DFT results

When hydrogen substituting for carbon in 3C-carborundum (F$\bar{4}$3m) (charge state 0, 1 unpaired spin, H displaced from the lattice site, defect density 1e20 cm⁻³) is calculated with HSE06 (partly with r²SCAN force constants) + T-matrix and Boltzmann transport (remark: the same calculation in r2SCAN missed its lab check; leaves out scattering by the defect's spin or reorientation; may not be converged in the phonon mesh; from a small supercell, whose images affect the defect strongly), the phonon thermal conductivity at room temperature with mean free paths limited to 20 nm by boundary scattering is 28.0 W/m·K, the phonon thermal conductivity at room temperature with mean free paths limited to 100 nm by boundary scattering is 54.6 W/m·K and the phonon thermal conductivity at room temperature with mean free paths limited to 1000 nm by boundary scattering is 82.3 W/m·K.